Computed values

r2SCAN+rVV10 gives a polar Pca2_1 Hf0.5Zr0.5O2(111) slab between the (0001) faces of two ruthenium electrodes shorted together (6 cation planes thick, ordered alloy, hcp Ru strained to fit the film, abrupt single-domain model, polarization counted from cubic fluorite, with Sn in place of all the outermost cations at its top interface, polarized away from the top interface, at the interface that the polarization points away from) (remark: not checked against measurements; the film became distorted at an interface; the film reconstructed here) a number of contacts per unit area between film O and electrode Ru atoms of 15.5 per nm², a shortest contact distance between film O and electrode Ru atoms of 2.00 Å, an average O(film)–Ru(electrode) contact distance of 2.11 Å, a number of contacts per unit area between film Sn and electrode Ru atoms of 11.0 per nm², a shortest contact distance between film Sn and electrode Ru atoms of 2.67 Å and an average Sn(film)–Ru(electrode) contact distance of 3.03 Å.